Computed values

Task: estimate the PBEsol on r²SCAN geometries result for the recoil ejection of S from the surface of reconstruction of clean monoclinic HfO2(001) in which S was then put in place of O at 11.4 per nm² (kick along the outward normal to the S atom, which has 6 S-Hf bonds to the surface and lies 1.84 Å below the highest atom, 1.06 nm² cell at 0 K) (remark: not checked against measurements).
Answer: rigid dissociation energy for loss of neutral S (no atoms relaxed) 6.85 eV

Task: estimate the rev-vdW-DF2 result for an ordered monolayer of the carboxylic acid C3H6O2 (R-COOH → RCOO* + ½ H2, R = ethyl) on clean platinum (111) surface (remark: this kind of calculation missed its lab check).
Answer: optimal packing density among 3.75, 4.28 and 5 (lowest energy per molecule) 5.00 molecules/nm²

Task: estimate the r2SCAN meta-GGA result for the Cd_Ga–S_N pair in α-gallium nitride (charge 0, Cs symmetry, local vibrational mode: the 2nd highest of 3, in a phonon gap) (remark: its lab check passed, but had no case like this).
Answer: harmonic frequency shift Δω for ³⁴S relative to ³²S at the defect's sulfur site -9.4 1/cm

Task: estimate the binary-encounter-Bethe (BEB) theory on G0W0 levels//ωB97X-D3(BJ) result for gaseous MoCp2Me (name: bis(cyclopentadienyl)(methyl)molybdenum) (remark: not checked against measurements).
Answer: ⟨σ_ion v⟩ for Maxwellian electrons at kT_e = 2 eV 3.2e-15 m³/s, ⟨σ_ion v⟩ for Maxwellian electrons at kT_e = 3 eV 1.6e-14 m³/s, ⟨σ_ion v⟩ for Maxwellian electrons at kT_e = 5 eV 7.1e-14 m³/s and ⟨σ_ion v⟩ for Maxwellian electrons at kT_e = 10 eV 2.9e-13 m³/s